Crystal, Symmetry, System, Theory, Remark, Result
"amorphous multicomponent oxide with In, Ga and Zn cations in a mole ratio of 1:3:2", -, "O atom (neighbours Ga at 1.82 Å (which has 4 O), Zn at 1.87 Å (4 O), Ga at 1.88 Å (3 O); 3.06 Å from the defect) at an O vacancy (charge 0; the missing O was bonded to 3 Ga; nearest metals Ga at 1.4 Å, Ga at 1.7 Å, Ga at 1.9 Å, Zn at 3.5 Å and Zn at 3.5 Å), 1 eV broadening, energy scale calibrated to ZnO's measured peak", r2SCAN with half a core hole, not checked against measurements; a learned potential made the glass, cross section at the 1st of 4 maxima in the O K-edge NEXAFS spectrum 1.01 Mb; oxygen K-edge photoabsorption cross section at peak 2 of 4 1.08 Mb; maximum cross-section of the 3rd of 4 peaks in the O K-edge absorption spectrum 1.11 Mb; photoabsorption cross-section σ at O K-edge peak 4 of 4 0.68 Mb
Ta, "Im-3m, no. 229", "in biaxial tension in (110), equal strains in the plane, free along its normal", DFT-r2SCAN, -, lowest Christoffel eigenvalue ρv² over all propagation directions (4% biaxial strain) 26.3 GPa; lowest Christoffel eigenvalue ρv² over all propagation directions (6% biaxial strain) 20.5 GPa